DFT results

O vacancy near the interface of a-Al2O3 on ML WSe2, in a-Al2O3, 3.8 Å from interface 2, site bonded to 3 Al, E_F at the monolayer WSe2 VBM, referenced to molecular O2; HISS (remark: one site in one model; not checked against measurements); E^f (q = +1): 4.71 eV
AlN(0001) with 3/4 ML of F (1 ML = one per top-layer Al atom), surface F atom (bonded to Al; 0.1 Å below the adsorbate-free surface's top heavy atom; one of 4 alike) beside intact adsorbed TiCl4, surface coverage 1.00 nm⁻²; HSE06 ΔSCF on r2SCAN+rVV10 geometries (remark: its lab check passed, but had no case like this; the slab has an unscreened polarization field; the slab's own field lowers the top's lines by roughly 0.55 eV against the substrate's; a bond of the surface opens); BE(F 1s) relative to E_vac of the surface prior to adsorption (single-line experimental calibration): 689.95 eV
interstitial H at the Σ3 (111)[1-10] symmetric tilt grain boundary in diamond-cubic Si, most stable site, charge 0, one solute atom per 1.16 nm²; r²SCAN; nearest Si neighbour distance from the H solute: 1.59 angstrom; local magnetic moment of the H solute from Hirshfeld analysis: 0.00 μB; V_Voronoi of the H solute: 18.4 Å^3
a-InZnO (In:Zn = 2:1), O atom (bonded to 4 In; 3.46 Å from the defect) (the higher in coupling of 2 such) at an O vacancy (charge 0; the missing O was bonded to 2 In and 1 Zn; nearest metals In at 1.5 Å, In at 1.9 Å, Zn at 2.1 Å, Zn at 3.6 Å and In at 3.6 Å); r²SCAN (remark: such values missed their lab check; a learned potential made the glass; includes a lasting rearrangement of the glass); oxygen-17 quadrupolar coupling C_Q: -1.06 MHz; asymmetry η_Q of the quadrupole coupling tensor: 0.34
amorphous indium gallium zinc oxide with an atomic ratio of In:Ga:Zn = 2:1:2, Ga atom (bonded to 5 O; 3.86 Å from the defect) at interstitial H (charge -1; as a hydroxyl; nearest metals In at 2.6 Å, In at 2.6 Å, Zn at 2.8 Å, In at 2.9 Å and Zn at 3.1 Å); r²SCAN (remark: such values missed their lab check; a learned potential made the glass; it may ionize in a larger cell; metals trap two of the electrons, and in HSE06 such forms are almost never as stable as charge +1); ⁷¹Ga NMR quadrupolar coupling parameter C_Q: 12.9 MHz; asymmetry η_Q of the quadrupole coupling tensor: 0.66
clean Pt(111) surface, Xe atom (bonded to Pt of the surface) of reacted XeF2 (split into Xe (on Pt) and 2 × F (on Pt)), surface coverage 0.94 nm⁻²; r2SCAN ΔSCF on r2SCAN+rVV10 geometries (remark: its lab check passed, but had no case like this; other products may be lower); Xe 3d5/2 core-level binding energy (CLBE, Fermi-level reference, aligned to one measured peak): 668.70 eV
perovskite SrZrO3:Ge (1 Ge_Zr per 8 f.u.), SG P-1, relaxed to stress = 0, a_pc ≤ b_pc ≤ c_pc, 1 domain, 0 K, const. strain; r2SCAN+rVV10 with PBEsol's Born charges and ε∞ (remark: this method missed its lab check); avg. static dielectric constant κ: 37.9; static dielectric tensor component ε_aa: 38.1; static permittivity ε_b: 38.5; static permittivity ε_c: 37.1
tetragonal (P42/nmc) Hf0.5Zr0.5O2 with La on 9.38% of the cation sites and P on 9.38% of the cation sites, stress-free, one quasi-random Hf13Zr13La3P3O64 cell; r2SCAN+rVV10 (remark: not checked against measurements; the tetragonal cell is distorted, and is tetragonal only on average); Hill average of the bulk modulus, K_H: 184 GPa; VRH shear modulus: 38 GPa
a single S adatom on bare GaN(10-10); r2SCAN+rVV10 (remark: this method missed its lab check on barriers; the search for paths was incomplete; the program warned about an electronic state; assumes that the spin changes freely along the path); E_a for hopping along the second-fastest diffusion direction: 1.388 eV
gaseous MoCl5(NiPr2)⁻, doublet, anion of: pentachloro(diisopropylamido)molybdenum; ωB97X-D3(BJ); shortest Mo–Cl bond length (central atom to ligand): 2.350 angstrom; maximum Mo–Cl distance (central atom to ligand): 2.404 angstrom; Mo–N distance: 1.934 angstrom; θ_min(Cl–Mo–Cl): 87 degrees; max. bond angle Cl-Mo-Cl: 178 degrees; Cl-Mo-N bond angle (min.): 91 degrees
reaction HfHCpCl2* → HfCpCl2* + H* on Hf/N-terminated HfN(100); optB88-vdW//rev-vdW-DF2 (remark: this method puts whole depositions too far uphill); reaction energy for separately adsorbed reactants and products: 0.72 eV
Ru(cymene)(chd)* ⟶ Ru(cyclo[C(C(CH3)2)CHCHC(CH3)CHCH])(chd)* + H* over ruthenium(0001) with a preadsorbed CO density of 5.7 nm⁻², 1.59 nm² cell, chd: 1,3-cyclohexadiene, cymene: p-cymene; harmonic transition-state theory on rev-vdW-DF2 (remark: this method missed its lab check on clean surfaces' barriers; any barrier to entering the layer is left out; may be too fast, as any rise to the separated fragments isn't counted); log10 of the unblocked reaction probability per gas-surface encounter at 300 °C (no blocking by the layer): 0.0
MoP (space group #187), interstitial iron (Fe(i)); optB86b-vdW on r2SCAN geometries; Fe site moment, m(Fe): 0 μB
α-quartz SiO2, gallium incorporated on the silicon sublattice neighboring tin incorporated on the silicon sublattice (GaSi–SnSi), charge 0, spin 1/2, about C1 symmetry, nucleus: O with 1 Si at 1.59 Å and 1 Ga at 1.75 Å, 2.78 Å from the atom with the most spin; DD-PBE0 on HSE06 geometries; isotropic part of the ¹⁷O hyperfine tensor: -0.56 MHz; A_dip(¹⁷O) (A∥ = A_iso + 2A_dip): -2.61 MHz; e²qQ/h for ¹⁷O: -5.44 MHz; ∫(ρ↑ − ρ↓) dV over the atom's Voronoi cell: 0.011 electrons
β-Si3N4(0001) with surface Si-H and NH densities of 6.0 and 6.0 nm⁻², etch step (*N)2(*NH)SiH + HF(g) + NH3(g) → (*N)2(*NH)SiF + H2(g) + NH3(g) (HF replacing H, with NH3 as the proton's relay), 1.50 nm² surface cell; r2SCAN+rVV10 (remark: the saddle covers only part of the step); outward dipole moment of the cell at the TS relative to the unreacted surface: 0.48 e Å
2H-WS2 (space group P63/mmc) doped with 2.3×10²¹ cm⁻³ fluorine occupying 6.25% of the sulfur sites, bulk layered crystal, periodic array of neutral dopants, at the undoped r2SCAN+rVV10 lattice, site symmetry m; r2SCAN+rVV10 (remark: not checked against measurements; another form is close in energy, and other methods may prefer it); avg. NN bond length at the F atom: 2.348 angstrom; minimum nearest-neighbour distance of F: 2.164 angstrom; maximum nearest-neighbour distance of F: 2.716 angstrom; displacement of the F atom from its ideal lattice site: 0.39 angstrom; total moment μ_tot per dopant: 1 μB; mean bond distance between the atom to be replaced and its first neighbours in the perfect host crystal: 2.409 angstrom